DFT results

Compound; Symmetry; Case; Functional; Remark; ⁹¹Zr quadrupole coupling constant C_Q [MHz]
monoclinic ZrO2; P21/c; C on O's site next to Y on Zr's site, charge +2, spin 1/2, on the O site with 3 Zr at a mean 2.09 Å, about C1 symmetry, nucleus: Zr with 6 O at 2.04 to 2.32 Å and 1 C at 2.54 Å, 2.54 Å from the atom with the most spin; r2SCAN on HSE06 geometries; the sign means little, as η is near 1; 40.3